{"compound": "tetragonal Cu₂HgO₄", "space_group": "P4₂/mmc", "method": "r²SCAN+rVV10", "net spin moment [Bohr magnetons per atom]": 0.0}
{"compound": "cubic AuCd", "space_group": "P2₁3", "method": "r2SCAN", "net spin moment [Bohr magnetons per atom]": 0.0}
{"compound": "β-V₂N", "method": "r2SCAN", "net spin moment [Bohr magnetons per atom]": 0.0}
{"compound": "orthorhombic InZr₂TiN₅", "space_group": "Pnma", "method": "r2SCAN", "net spin moment [Bohr magnetons per atom]": 0.0}
{"compound": "monoclinic CsFeSe₂", "space_group": "C2/c", "method": "r²SCAN+rVV10", "net spin moment [Bohr magnetons per atom]": 0.0}
{"compound": "orthorhombic Ti₇Ge", "space_group": "Pmmn", "method": "r2SCAN", "remark": "the magnetic order is undecided", "net spin moment [Bohr magnetons per atom]": 0.0}
{"compound": "monoclinic Fe₂OCl₄", "space_group": "C2/m", "method": "r²SCAN+U+rVV10", "net spin moment [Bohr magnetons per atom]": 0.0}
{"compound": "trigonal CoTi₂WN₅", "space_group": "P3m1", "method": "r2SCAN", "net spin moment [Bohr magnetons per atom]": 0.0}
{"compound": "monoclinic MgBe₈P₆", "space_group": "P2/m", "method": "r2SCAN", "net spin moment [Bohr magnetons per atom]": 0.0}
{"compound": "tetragonal Mn₄PtAl₂B₄O₁₂", "space_group": "I4̄2m", "method": "r²SCAN+U", "net spin moment [Bohr magnetons per atom]": 0.0}
{"compound": "rhombohedral Y₃RuSb₄", "space_group": "R3̄m", "method": "r²SCAN+rVV10", "net spin moment [Bohr magnetons per atom]": 0.0}
{"compound": "orthorhombic LaFeSnO₅", "space_group": "Pbam", "method": "r²SCAN+U+rVV10", "net spin moment [Bohr magnetons per atom]": 0.0}
{"compound": "monoclinic Y₃CuAs₂O₂", "space_group": "C2/m", "method": "r²SCAN+rVV10", "net spin moment [Bohr magnetons per atom]": 0.0}
{"compound": "monoclinic Co₄Ge₅", "space_group": "C2/m", "method": "r2SCAN", "net spin moment [Bohr magnetons per atom]": 0.0}
{"compound": "tetragonal Ni₂Pd₂Cu", "space_group": "I4/mmm", "method": "r2SCAN", "net spin moment [Bohr magnetons per atom]": 0.4}
{"compound": "o'-P₂O₅", "space_group": "Pnma", "method": "r2SCAN", "net spin moment [Bohr magnetons per atom]": 0.0}
{"compound": "orthorhombic Ca₃RhBi₃", "space_group": "Cmce", "method": "r2SCAN", "net spin moment [Bohr magnetons per atom]": 0.0}
{"compound": "orthorhombic MnTaNb₂S₆", "space_group": "C222₁", "method": "r²SCAN+rVV10", "remark": "the magnetic order is undecided", "net spin moment [Bohr magnetons per atom]": 0.0}
{"compound": "tetragonal MnCu₂", "space_group": "P4/nmm", "method": "r2SCAN", "net spin moment [Bohr magnetons per atom]": 0.0}
{"compound": "trigonal CoRu₃₄O₂", "space_group": "P3̄m1", "method": "r2SCAN", "net spin moment [Bohr magnetons per atom]": 0.0}
{"compound": "NiPd2Au", "space_group": "P4/mmm", "method": "PBEsol", "net spin moment [Bohr magnetons per atom]": 0.2}
{"compound": "tetragonal BaSr₇Ti₄Tc₄O₂₄", "space_group": "P4/mmm", "method": "r2SCAN", "net spin moment [Bohr magnetons per atom]": 0.0}
{"compound": "orthorhombic MgFeAg₂", "space_group": "Pmma", "method": "r2SCAN", "remark": "the magnetic order is undecided", "net spin moment [Bohr magnetons per atom]": 0.7}
{"compound": "orthorhombic Gd₂Ni₂O₅", "space_group": "Pnnm", "method": "r²SCAN+U", "net spin moment [Bohr magnetons per atom]": 0.0}
{"compound": "Bi2WTe5", "space_group": "P-1", "method": "r²SCAN+rVV10", "net spin moment [Bohr magnetons per atom]": 0.0}
{"compound": "tetragonal LiBC₂O₆", "space_group": "I4̄2d", "method": "r2SCAN", "net spin moment [Bohr magnetons per atom]": 0.0}
{"compound": "FeHfF6", "space_group": "Immm", "method": "r²SCAN+U", "net spin moment [Bohr magnetons per atom]": 0.0}
{"compound": "LiMnTiO4", "space_group": "P3121", "method": "r²SCAN+U", "net spin moment [Bohr magnetons per atom]": 0.0}
{"compound": "tetragonal MgBeSe₂", "space_group": "I4̄2d", "method": "r2SCAN", "net spin moment [Bohr magnetons per atom]": 0.0}
{"compound": "orthorhombic ThNI", "space_group": "Pnma", "method": "vdW-DF-cx", "net spin moment [Bohr magnetons per atom]": 0.0}
{"compound": "Zr(CO3)2", "space_group": "P-1", "method": "r²SCAN+rVV10", "net spin moment [Bohr magnetons per atom]": 0.0}
{"compound": "ScAuSi", "space_group": "P63/mmc", "method": "r2SCAN", "net spin moment [Bohr magnetons per atom]": 0.0}